{"formula": "NbCoNiAl", "sg": "F-43m, #216", "xc": "DFT-PBEsol", "remark": "doubtful", "net magnetic moment μ [Bohr magnetons per atom]": 0.1}
{"formula": "SnVS₄", "sg": "P-3m1, #164", "xc": "rVV10", "net magnetic moment μ [Bohr magnetons per atom]": 0.2}
{"formula": "MoTlOF₂", "sg": "P4/mmm, #123", "case": "P4/mmm ordered phase", "xc": "LDA (VWN)", "net magnetic moment μ [Bohr magnetons per atom]": 0.0}
{"formula": "W2MnRu3", "sg": "P4/mmm", "xc": "DFT-r2SCAN", "remark": "not the ground state; doubtful", "net magnetic moment μ [Bohr magnetons per atom]": 0.4}